ZnLa$_2$Ge$_2$ in C2/m | DFT-r2SCAN | V/N 24.9 Å3/atom